First-principles data

With B1WC, we obtain for In substituting for Ga (site 2 of 4) in Ga4AlP3Sb2 in Cm (1 in 12) a calculated largest energy gap near the Fermi level of 1.247 eV and a calculated energy of the lowest unoccupied state relative to the highest occupied state of 1.247 eV.
Calculations on In substituting for B (site 3 of 3) in AlBN2 in Imm2 (25% In) with rev-vdW-DF2 yield a calculated largest energy gap near the Fermi level of 1.240 eV and a calculated energy of the lowest unoccupied state relative to the highest occupied state of 1.240 eV.
Calculations on Mo4S5SeTe2 in #6 with HSE06+D3(BJ) yield a calculated largest energy gap near the Fermi level of 0.996 eV and a calculated energy of the lowest unoccupied state relative to the highest occupied state of 0.996 eV.
Calculations on Cd3HgTe4 in #115 with evGW0@r2SCAN yield a calculated largest energy gap near the Fermi level of 1.079 eV and a calculated energy of the lowest unoccupied state relative to the highest occupied state of 1.079 eV. Measurements on Cd0.75Hg0.25Te (alloy, F-43m) find an optical gap of 1.15 eV (film, electrodeposited as x = 0.72, annealed at 300 C with Hg loss, optical absorption).
Calculations on Ba2CdS3 in #62 with DSH+SOC yield a calculated largest energy gap near the Fermi level of 3.777 eV and a calculated energy of the lowest unoccupied state relative to the highest occupied state of 3.777 eV.
Calculations on Al substituting for Pt (next to 6 Se) in a sheet of Pt2SSe3 (1 in 12) with GFN1-xTB (tight binding) yield a calculated largest energy gap near the Fermi level of 0.945 eV and a calculated energy of the lowest unoccupied state relative to the highest occupied state of 0.000 eV.
Calculations on a neutral V interstitial in BeV2O6 in C2 (36-atom cell) with GGA-PBEsol (remark: doubtful) yield a calculated largest energy gap near the Fermi level of 1.829 eV.
With GAM, we obtain for substitutional Cu on the Zn site (site 2 of 2) in MgZn7O8 in #119 (1 out of 14) a calculated largest energy gap near the Fermi level of 0.614 eV and a calculated energy of the lowest unoccupied state relative to the highest occupied state of 0.000 eV.